Q: What does r²SCAN give for the Mg_{Si}–C_{Si} pair in 4H-SiC (4H polytype, charge 0, C1 but nearly Cs symmetry, local vibrational mode: the 4th highest of 4, mostly of atoms other than the defect's C, in a phonon gap) (remark: its lab check passed, but had no case like this; the ground state's spin is unsure)?
A: The harmonic vibrational frequency is 655 cm^-1 and the vibrational frequency in the harmonic approximation with the defect's C labelled as ¹³C rather than ¹²C is 654 cm^-1.

Task: estimate the r²SCAN+rVV10 result for the band of the Si-O stretch of OH bonded to Si (mixed with the motion of the slab's own bonds; 3 modes per cell) on SiO2 (amorphous, surface OH: 4.1 nm⁻²) (computational cell 1.5 nm² in area) (remark: such values missed their lab check in r2SCAN+rVV10; one small patch, and a learned potential made the glass).
Answer: intensity-weighted mean harmonic frequency 930 cm^-1 and harmonic band position after H → D exchange 921 cm^-1

Task: estimate the r²SCAN+rVV10 result for a gain peak (mostly the O-H stretch of hydrogen-bonded OH bonded to two Al; the lower in wavenumber of 2 such) in the infrared difference spectrum (after less before, reacting groups only, field normal to the surface, 20 cm-1 line width) of the step O-H* + Hf(OMe)4 → O-Hf(OMe)3* + MeOH on hydroxylated α-Al2O3(0001), with 15.3 bridging OH per nm² (1.4 nm² cell) (remark: such values missed their lab check in r2SCAN+rVV10; the product may have lower forms).
Answer: harmonic frequency 3289 cm^-1

Q: What does GGA-PBEsol give for the band of the bend of SiH bonded to four Si (2 modes per cell) at the reacting site after the step SnH4(g) → SnH3* + H* (at an adatom and the nearest rest atom (bare Si and bare Si)) on clean Si(111)-2×2 with adatoms (computational cell 1.5 nm² in area) (remark: the product may have lower forms)?
A: The intensity-weighted mean harmonic frequency is 541 cm^-1.

Task: estimate the RPBE at r²SCAN's lattice result for the Si_{Hf}–C_{O} pair in monoclinic HfO2 (charge +4, at a 3-fold site of O, C1 symmetry, local vibrational mode: the 3rd highest of 3) (remark: its lab check passed, but had no case like this; may lie within the host's longitudinal optical band).
Answer: harmonic vibrational frequency 841 cm^-1

Q: What does r²SCAN+rVV10 give for the band of the rock of CH3 bonded to N (the 2nd highest in wavenumber of 3 such; one mode per cell) at the reacting site after the step Ge-H* + SiMe3(NMe2) → Ge-NMe2* + SiHMe3 on Ge(100)-(2×1), with one H on each dimer atom (1.3 nm² cell) (remark: the product may have lower forms)?
A: The harmonic frequency is 1149 cm^-1 and the harmonic band position after H → D exchange is 924 cm^-1.

Q: What does rev-vdW-DF2 give for the band of the twist of NH2 bonded to N and Ru (mixed with the rock of NH2 bonded to N and Ru; one mode per cell) at the reacting site after the step N2H4 → NHNH2* + H* (N2H4 dissociates at a bond to H) on bare Ru(0001) (1.0 nm² cell) (remark: such values missed their lab check in r2SCAN+rVV10; the product may have lower forms)?
A: The harmonic frequency is 1183 cm^-1.

Q: What does ωB97X-D3(BJ) give for gaseous MoS3⁻ (doublet, anion of: molybdenum trisulfide)?
A: The harm. freq. (mode 1/6, ascending) is 45 cm^-1, the harm. freq. (mode 2/6, ascending) is 160 cm^-1, the harm. freq. (mode 3/6, ascending) is 160 cm^-1, the harm. freq. (mode 4/6, ascending) is 511 cm^-1, the harm. freq. (mode 5/6, ascending) is 570 cm^-1 and the harm. freq. (mode 6/6, ascending) is 570 cm^-1.

Q: What does rev-vdW-DF2 give for the band of the in-plane vibration of H bonded to three Co (the higher in wavenumber of 2 such; one mode per cell) at the reacting site after the step EtSH → SEt* + H* (EtSH dissociates at a bond to H) on clean (0001) surface of cobalt (computational cell 0.8 nm² in area) (remark: such values missed their lab check in r2SCAN+rVV10; the product may have lower forms)?
A: The harmonic frequency is 885 cm^-1.

Q: What does ωB97X-D3(BJ) give for gaseous CaCl2⁺ (doublet, cation of: calcium dichloride)?
A: The harm. freq. (mode 1/3, ascending) is 230 cm^-1, the harm. freq. (mode 2/3, ascending) is 269 cm^-1 and the harm. freq. (mode 3/3, ascending) is 394 cm^-1.

Q: What does GGA-PBEsol give for the band of the bend of GeH bonded to Ge and two Si (mixed with the bend of GeH bonded to two Ge and Si; 4 modes per cell) on H-saturated Si0.5Ge0.5(100)-(2×1) with one H per dimerized surface atom (computational cell 1.2 nm² in area) (remark: one random arrangement of the alloy)?
A: The intensity-weighted mean harmonic frequency is 531 cm^-1.

Task: estimate the RPBE at r²SCAN's lattice result for the H_{i}–V_{O} pair in InGaZnO4 in P2/m (Ga and Zn ordered in rows, charge +1, Cs symmetry, local vibrational mode: the 2nd highest of 3).
Answer: harmonic vibrational frequency (84-site supercell, single k-point) 860 cm^-1

Q: What does r²SCAN+rVV10 give for the band of the rock of CH3 bonded to Si (mixed with the antisymmetric Si-C stretch of CH3 bonded to Si; the 2nd highest in wavenumber of 3 such; 2 modes per cell) at the reacting site after the step O-H* + SiMe3(NMe2) → O-SiMe3* + HNMe2 on hydroxylated m-ZrO2(-111) with 4.5 bridging OH/nm² (computational cell 1.3 nm² in area) (remark: such values missed their lab check in r2SCAN+rVV10; the product may have lower forms)?
A: The intensity-weighted mean harmonic frequency is 757 cm^-1 and the harmonic band position after H → D exchange is 620 cm^-1.

Q: What does r²SCAN give for C on Si's site next to a vacancy of N in beta-Si3N4 in P63/m (charge +1, Cs symmetry, local vibrational mode: the 2nd highest of 2)?
A: The harmonic vibrational frequency is 1210 cm^-1 and the vibrational frequency in the harmonic approximation with the defect's C labelled as ¹³C rather than ¹²C is 1182 cm^-1.

Q: What does rev-vdW-DF2 give for the band of the symmetric Zn-F stretch of F bonded to three Zn (mixed with the motion of the slab's own bonds; 6 modes per cell) on fluorinated wurtzite ZnO(0001), with 5.6 bridging F per nm² (1.1 nm² cell) (remark: such values missed their lab check in r2SCAN+rVV10; the slab has an unscreened polarization field; less sure, as it couples to atoms that were held)?
A: The intensity-weighted mean harmonic frequency is 353 cm^-1.

Q: What does r²SCAN+rVV10 give for the band of the Ga-H stretch of GaH bonded to three N (one mode per cell) at the reacting site after the step H2(g) → H* + H* (at an adatom and the nearest rest atom (bare Ga and bare Ga)) on clean GaN(0001)-2×2 with Ga adatoms (1.0 nm² cell) (remark: the product may have lower forms)?
A: The harmonic frequency is 1970 cm^-1, the ν_anh (Morse estimate) is 1899 cm^-1 and the harmonic band position after H → D exchange is 1402 cm^-1.